r²SCAN+U run on Fe2H3KMo2O10 (C2/m, #12) finished: ⟨q_Bader⟩(K) = 0.88 e, ⟨q_Bader⟩(Fe) = 1.54 e, ⟨q_Bader⟩(Mo) = 2.75 e, ⟨q_Bader⟩(O) = -1.13 e, ⟨q_Bader⟩(H) = 0.63 e
DFT (r2SCAN) run on NiPdV (Pmmm, #47) finished: net magnetization = 0.0 Bohr magnetons per atom
r²SCAN + spin-orbit coupling run on Na2ZrCl6 (R-3) finished: VB spin splitting = 0.00 meV, spin-splitting coefficient αVB = 0.00 eV Å, SOC-induced conduction-band spin splitting = 0.00 meV, CB spin-splitting coefficient α = 0.00 eV Å
DFT (r2SCAN) run on Fe5NiRh2 (I4/mmm) finished: electric field gradient (EFG) Vzz at nickel nuclei = 7.87 ×10²¹ V/m², asymmetry parameter η of the Ni EFG tensor = 0.00, magnitude of the Ni quadrupole coupling constant = 30.8 MHz, highest ν_NQR(Ni) = 15.4 MHz, electric field gradient (EFG) Vzz at rhodium nuclei = 1.28 ×10²¹ V/m², asymmetry parameter η of the Rh EFG tensor = 0.00
r²SCAN shifted to the HSE06 gap run on chalcopyrite MgN2Si finished: refractive index perpendicular to the c axis at 589 nm = 2.01, c-axis refractive index at 589 nm = 2.07
DFT (r2SCAN) run on CNi2RuSc (P4/mmm, #123) finished: electric field gradient (EFG) Vzz at scandium nuclei = 2.62 ×10²¹ V/m², asymmetry parameter η of the Sc EFG tensor = 0.00, magnitude of the Sc quadrupole coupling constant = 13.9 MHz, highest ν_NQR(Sc) = 2.98 MHz, electric field gradient (EFG) Vzz at nickel nuclei = -1.89 ×10²¹ V/m², asymmetry parameter η of the Ni EFG tensor = 0.06
DFT (r2SCAN) run on HW (P63/mmc, #194) finished: number of 5d electrons per tungsten atom in filled states = 5.1, barycentre of the filled part of the W 5d band referenced to the Fermi energy = -2.77 eV, number of 1s electrons per hydrogen atom in filled states = 1.0, barycentre of the filled part of the H 1s band referenced to the Fermi energy = -8.18 eV
r²SCAN+rVV10 run on Cl2GeS (Pnna, #52) finished: hole effective mass along [010] = 2.0 m0, m*h,a = 7.2 m0, mh* (∥ c) = 7.8 m0
hybrid DFT (HSE06) run on NH4Ti(C2O4)2·2H2O (P6422, #181) finished: calculated VBM–CBM gap = 2.8 eV
r²SCAN+U run on CaCrLaO6Sn (Pc, #7) finished: magnitude of the La quadrupole coupling constant = 61.1 MHz, highest ν_NQR(La) = 12.9 MHz, electric field gradient (EFG) Vzz at chromium nuclei = 0.20 ×10²¹ V/m², asymmetry parameter η of the Cr EFG tensor = 0.57, magnitude of the Cr quadrupole coupling constant = 0.725 MHz, highest ν_NQR(Cr) = 0.382 MHz
r²SCAN+rVV10 run on AlTe (C2/m, #12) finished: dNN(Al–Al) = 2.55 angstrom, shortest Al–Te distance = 2.68 angstrom
DFT (r2SCAN) run on CdSr4Tl3 (I4/mmm, #139) finished: partial DOS of Sr 4d states at EF per eV and Sr atom = 0.43, partial DOS of Cd 4d states at EF per eV and Cd atom = 0.008, partial DOS of Tl 6s states at EF per eV and Tl atom = 0.043, partial DOS of Tl 6p states at EF per eV and Tl atom = 0.76
DFT (r2SCAN) run on SiZr8 (I4/mmm, #139) finished: shortest Zr–Si distance = 3.02 angstrom, dNN(Zr–Zr) = 3.02 angstrom
DFT (r2SCAN) run on Na2O6PdTl2 (C2/m, #12) finished: number of 2p electrons per oxygen atom in filled states = 4.9, VBM-referenced center of mass of the occupied O 2p partial DOS = -2.20 eV
DFT (r2SCAN) run on W2Rh9Ga (P4/mmm) finished: mean Bader basin volume V_Bader of W = 12.9 Å^3, mean Bader basin volume V_Bader of Rh = 14.5 Å^3, mean Bader basin volume V_Bader of Ga = 11.4 Å^3
DFT (r2SCAN) run on B2 TiNi (Pm-3m) finished: ⟨q_Bader⟩(Ti) = 1.33 e, ⟨q_Bader⟩(Ni) = -1.33 e
DFT (r2SCAN) run on Si2Sr3Zn2 (C2/m, #12) finished: N(EF) = 0.52 per eV per atom
r²SCAN shifted to the HSE06 gap run on Bi2InO6Rh (P21/c, #14) finished: zero-frequency electronic refractive index = 2.56, optical permittivity ε_opt = 6.54, index of refraction at 589 nm = 2.77, Δn (long-wavelength limit) = 0.128, birefringence (λ = 589 nm) = 0.216, threshold energy for direct absorption of 1 per micrometer = 2.30 eV
DFT (r2SCAN) run on Au2Cu3Zn6 (Imm2, #44) finished: optical reflectivity R at 450 nm = 54 %, optical reflectivity R at 550 nm = 67 %, optical reflectivity R at 633 nm = 70 %, optical reflectivity R at 650 nm = 71 %
DFT (r2SCAN) run on Y4AgGa3 (P4/mmm) finished: bare conduction-electron plasma energy Ep = 3.15 eV, minimum Drude plasma frequency over polarization directions = 3.01 eV, lowest plasmon energy ħω_pl = 13.05 eV, negative of the ratio of the real to the imaginary part of the permittivity at 633 nm = 0.17, αs (opaque sample) = 43 %, luminous transmittance T_lum for a 10 nm thin film = 23 %
DFT (r2SCAN) run on Cl7Hg6P4Ti (Pa-3, #205) finished: number of 5d electrons per mercury atom in filled states = 9.9, VBM-referenced center of mass of the occupied Hg 5d partial DOS = -7.46 eV, number of 3d electrons per titanium atom in filled states = 2.5, number of 3p electrons per phosphorus atom in filled states = 3.8, number of 3p electrons per chlorine atom in filled states = 5.6, VBM-referenced center of mass of the occupied Cl 3p partial DOS = -3.74 eV
r²SCAN+rVV10 run on C18H14N2O2 (P-1) finished: hole effective mass at 11° from the a axis = 5.0 m0, hole effective mass along a direction 25° from [1−10] = 18 m0, hole effective mass along a direction 9° from [01−1] = 26 m0
DFT (r2SCAN) run on Ba3Ge4Si2 (C2/m, #12) finished: abs. cross section per particle volume (small sphere in water, 400–700 nm) = 10 μm²/μm³, abs. cross section per particle volume (small sphere in water, 700–1350 nm) = 5.4 μm²/μm³
r²SCAN+U run on Ba2CsI8Np (P2/m, #10) finished: VBM-referenced center of mass of the occupied Np 5f partial DOS = -0.51 eV, number of 5p electrons per iodine atom in filled states = 5.6, VBM-referenced center of mass of the occupied I 5p partial DOS = -1.36 eV
DFT (r2SCAN) run on Ba2O6PdPo (Fm-3m, #225) finished: electric field gradient (EFG) Vzz at barium nuclei = 0.00 ×10²¹ V/m², electric field gradient (EFG) Vzz at palladium nuclei = 0.00 ×10²¹ V/m², electric field gradient (EFG) Vzz at polonium nuclei = 0.00 ×10²¹ V/m², electric field gradient (EFG) Vzz at oxygen nuclei = 14.6 ×10²¹ V/m², asymmetry parameter η of the O EFG tensor = 0.00, magnitude of the O quadrupole coupling constant = 9.04 MHz
r²SCAN+U run on O7Sr3TiV (I4mm, #107) finished: bulk/shear modulus ratio = 1.75, vl = 7.16 km/s, speed of sound (transverse waves) = 4.08 km/s, Debye-averaged speed of sound = 4.54 km/s, Debye temperature (ΘD) = 578 K, minimum lattice thermal conductivity κ_min = 1.6 W/(m·K)
r²SCAN+U shifted to the HSE06 gap run on LiFe(SeO3)2 (I-42d) finished: threshold energy for direct absorption of 1 per micrometer = 3.90 eV, calculated blueshift of the absorption onset from the bandgap = 0.02 eV, threshold energy for direct absorption of 10 per micrometer = 3.98 eV, α_direct at λ = 589 nm = 0.00 per μm, theoretical maximum power conversion efficiency of a 0.5 μm thick solar cell from direct absorption = 0.1 %
DFT (r2SCAN) run on La2AgSi3 (Imm2) finished: ε′(633 nm) = 1.9, imaginary part of the relative permittivity at 633 nm = 18
DFT (r2SCAN) run on As3Y5 (P63/mcm, #193) finished: partial DOS of Y 4d states at EF per eV and Y atom = 0.96, partial DOS of As 4s states at EF per eV and As atom = 0.005, partial DOS of As 4p states at EF per eV and As atom = 0.076
DFT (r2SCAN) run on Ti3MnRh2Al3 (P-62m) finished: L* = 80, redness (a*) = -1, color parameter b* = 4, C* = 5
r²SCAN+U run on Fe3Li4Nb2O16V3 (P1, #1) finished: number of 3d electrons per iron atom in filled states = 5.7, VBM-referenced center of mass of the occupied Fe 3d partial DOS = -6.90 eV, number of 4d electrons per niobium atom in filled states = 2.5, VBM-referenced center of mass of the occupied Nb 4d partial DOS = -5.61 eV, number of 3d electrons per vanadium atom in filled states = 3.1, VBM-referenced center of mass of the occupied V 3d partial DOS = -2.54 eV
DFT (r2SCAN) run on AgO8S2Y (R-3, #148) finished: mean atomic volume = 13 A^3/atom